Calculated properties

elementary step NH3* → NH2* + H* on Mo(321) precovered with 2.4 cyclopentadienyl groups per nm², 1.67 nm² cell / r²SCAN+rVV10//rev-vdW-DF2 (remark: the same calculation in rev-vdW-DF2 missed its lab check on clean surfaces' barriers; the layer has a lower arrangement that the search missed; the clean surface's cell may differ in width) / energy of the transition state less that on the clean surface, both relative to the gas 0.60 eV
reaction HCOOH* → COOH* + H* on Ru(10-15) precovered with 0.6 p-cymene per nm², 1.69 nm² cell, cymene: p-cymene / r²SCAN+rVV10//rev-vdW-DF2 (remark: the same calculation in rev-vdW-DF2 missed its lab check on clean surfaces' barriers; the search may have missed a lower arrangement of the layer; the clean surface was searched harder than the layer; the clean surface's value is doubtful; the clean surface's cell may differ in width) / energy of the transition state less that on the clean surface, both relative to the gas 0.15 eV
the reaction Ir(cod)(Cp)* → Ir(cod)* + (Cp)* on Ir(111) precovered with 1.2 (Cp) per nm², 1.61 nm² cell, cod: 1,5-cyclooctadiene / RPBE//rev-vdW-DF2 (remark: DFT didn't follow the whole path; it binds differently on the clean surface; the clean surface's value is doubtful) / energy of the transition state less that on the clean surface, both relative to the gas 0.22 eV
reaction Ti(N(CH3)2)2Cl2* + H* → Ti(N(CH3)2)2Cl* + HCl* on Si-terminated C54-TiSi2(111) precovered with 13.9 H per nm², 1.36 nm² cell / RPBE//rev-vdW-DF2 (remark: the barrier may be too high, as the path starts above the reactants' lowest state; the surface itself rearranges; the layer rearranges into a higher form than its reference, and a lower one may exist; may include a further rebuilding of the surface; it binds differently on the clean surface) / energy of the transition state less that on the clean surface, both relative to the gas 1.10 eV
reaction Rh(MeCp)(chd)* → Rh(MeCp)* + chd* on Rh(111) precovered with 10.2 H per nm², 1.57 nm² cell, chd: 1,3-cyclohexadiene / RPBE//rev-vdW-DF2 (remark: the saddle is mainly another motion than the bond's breaking; the clean surface's value is doubtful) / energy of the transition state less that on the clean surface, both relative to the gas 0.42 eV